Calculated properties

crystal & symmetry & functional & remark & energy of mixing ΔE$_{mix}$ (reference states: Co$_2$CuAl$_2$ and Co$_2$AgAl$_2$, both in space group I4/mmm) [meV per atom] \\
\hline
Co$_6$CuAg$_2$Al$_6$ & Fmmm, no. 69 & BEEF-vdW & doubtful: it includes the strain energy of another functional's geometry & 13.25 \\